[DFT-r2SCAN] Ac4SbS3 (C2/m, No. 12): volume per atom = 31.0 A^3/atom
[DFT-r2SCAN] MnSi3P5 (P1, No. 1): E = 235 GPa
[DFT-HSE06] La3Sc5O12 (Ia-3d, No. 230): calculated energy band gap = 5.23 eV
[Boltzmann equation in r²SCAN+rVV10] ordered SiTe0.5S1.5 (P2221, No. 17): ratio of coherence conductivity κ_c to total lattice thermal conductivity κ_L at room temperature (BTE with the r2SCAN functional) = 1.80 %, κ_L anisotropy (max/min) at room temperature from the r²SCAN phonon BTE = 1.18, smallest principal value of the lattice thermal conductivity tensor at room temperature from the Boltzmann transport equation with r²SCAN = 3.81 W/(m·K), mean relative phonon linewidth at room temperature (BTE, r2SCAN) = 0.70 %, r²SCAN+rVV10 κ_l,avg at room temperature = 4.2 W/(m·K)
[DFT-r2SCAN] KFe6GeTe2Se6 (Imm2, No. 44): maximum on-site magnetic moment = 3.09 μ_B, J_s = 0.00 T, Fermi-level spin polarization magnitude = 0.00 %, energy gain of the FM state over the most stable alternative spin configuration = -238 meV per magnetic atom
[r²SCAN+U] LiAgCo2O4 (P63/mmc, No. 194): net magnetization = 0.00 μB/atom
[DFT-r2SCAN] C-type Y2O3: heat of formation = -3.87 eV per atom; vs observed: formation enthalpy -1906.7 kJ/mol
[DFT-HSE06] Y2SnSiTe6 (Cmc21, No. 36): calculated E_g^dir = 1.65 eV
[DFT-HSE06] CuHg2GaSe4 (I-42m), temperature: 300: HSE06 lattice thermal conductivity κ_lat in the c direction at room temperature from the phonon Boltzmann equation = 1.03 W/(m·K)
[B3LYP] Ba2ZrON2 (P4/nmm, No. 129): calculated energy band gap = 2.28 eV
[r²SCAN+rVV10] AgO2 (P-3m1, No. 164): shear modulus μ = 36 GPa, E = 95 GPa
[DFT-HSE06] CaAg2GeTe4 (I-42m): calculated E_g^dir = 1.46 eV, mass density = 5.11 g/cm3, energy above the convex hull of competing phases = 54 meV/atom